Simulation summary

[r²SCAN] Zr2Ta8Mn9(001) surface (#139): electron work function = 4.15 eV
[r²SCAN] Ni2Th7N5(101) surface (#65), no spin: electron work function = 2.60 eV
[r²SCAN] MnCoB (Pnma), (103) surface: electron work function = 4.23 eV
[r²SCAN] Sc3Co4Pd2In2Sn(110) surface (#71): electron work function = 3.96 eV